Calculated properties

Q: What does DFT-r2SCAN give for an In atom (bonded to 5 O; to 6 O without the defect; 2.49 Å from the defect) at an O vacancy holding one H (charge -1; as H on metal; the missing O was bonded to 2 In and 2 Ga; nearest metals Ga at 1.8 Å, Ga at 2.3 Å, In at 2.5 Å, Zn at 3.4 Å and In at 3.5 Å) in InGaZnO<sub>4</sub> (amorphous, quench rate = 270 K/ps) (remark: not checked against measurements; a learned potential made the glass; the structure isn't a minimum in HSE06; it may ionize in a larger cell; metals trap two of the electrons, and in HSE06 such forms are almost never as stable as charge +1; includes a lasting rearrangement of the glass; without the cell's charged background, about 0.2 eV higher per unit of positive charge; with the core hole its sign may differ)?
A: The ΔE<sub>B</sub>(In 1s, initial state) with respect to the pristine-film In average is 0.29 eV and the initial-state chemical shift of the In 1s XPS binding energy from the same atom's defect-free value is -0.04 eV.